{"compound": "rutile tin dioxide", "system": "Cr_Sn, charge -1, spin 3/2, about D2h symmetry, nucleus: Cr with 6 O at 2.02 to 2.03 Å, part of the defect and with the most spin", "method": "r2SCAN on HSE06 geometries", "remark": "not checked against measurements", "quadrupole coupling eQVzz/h of ⁵³Cr [MHz]": -4.55}